crystal  space group  system  method  remark  result
wurtzite AlN co-doped with 25% Mg and 25% Hf on the cation sublattice, with the dopants restricted to every other basal plane  -  fully relaxed Al24Mg12Hf12N48 supercell, single-domain  r2SCAN+rVV10  -  frozen-ion piezoelectric stress coefficient e33 -0.50 C/m2; ion-relaxation contribution to e33 2.59 C/m2; clamped-ion elastic modulus C33 366 GPa
CH3C(C)(CH3)NH2* fragmentation step giving CH3C(C)CH3* + NH2* on an Rh(111) slab  -  -  harmonic transition-state theory on r2SCAN+rVV10//rev-vdW-DF2  the same calculation in rev-vdW-DF2 missed its lab check on barriers; the slab's lower magnetic state isn't used  log10 kf(200 °C) in s⁻¹ 3.5; log10 kf(300 °C) in s⁻¹ 5.5; log10 kf(400 °C) in s⁻¹ 6.9; base-10 logarithm of the per-site reverse rate constant in s⁻¹ at 300 °C and unit coverages 1.3
slab model of the orthorhombic Pca21 ZrO2 (011) surface (free-standing, 8 cation layers)  -  P along [001], double-sided H2O adsorption (3 per face) with 1 H⁺ removed at P+ and re-adsorbed at P−, all per 38 Å² cell  r2SCAN+rVV10  not checked against measurements  polar displacement at the film centre normalised to bulk, projected on the bulk polarisation direction 106 %; abs. IP polar displacement, cations vs. anions, film center 0.208 Å; out-of-plane cation displacement relative to the anions at the slab centre (towards the positive face) 0.225 Å
a-Si3N4 slab terminated by NH2 (4.3 nm⁻²) and NH (4.3 nm⁻²)  -  methanethiol adsorbed, A = 1.16 nm² per cell  ωB97M-V//r2SCAN+rVV10  not checked against measurements; one patch of a glass that a learned potential made; the slab has a lower form  E_ads of the molecule (negative = bound) -0.57 eV
tetragonal (P42/nmc) HfO2 with Gd on 6.25% of the cation sites and F on 3.12% of the anion sites  -  stress-free, one quasi-random Hf30Gd2O62F2 cell  DFT (PBEsol)  not checked against measurements; the tetragonal cell is distorted, and is tetragonal only on average  mean high-frequency relative permittivity 5.04
transfer of an hfac ligand from adsorbed Zn(C2H5)(hfac) to the Ir(111) surface to leave adsorbed Zn(C2H5)  -  hfac: hexafluoroacetylacetonate  rev-vdW-DF2  this method puts whole depositions too far uphill  ΔE_rxn (species adsorbed separately) 0.24 eV
the reaction Ta(N(CH3)2)2* → Ta(N(CH3)2)* + N(CH3)2* on N-terminated ε-TaN(10-11)  -  -  harmonic transition-state theory on optB88-vdW//rev-vdW-DF2  the same calculation in rev-vdW-DF2 missed its lab check on barriers  log10 kf(200 °C) in s⁻¹ 4.9; log10 kf(300 °C) in s⁻¹ 6.2; log10 kf(400 °C) in s⁻¹ 7.2; base-10 logarithm of the per-site reverse rate constant in s⁻¹ at 300 °C and unit coverages 6.4
LaNiSb  P63/mmc  r2SCAN structure  hybrid DFT (HSE06)  -  vF (Fermi-surface average) 4.93 ×10⁵ m/s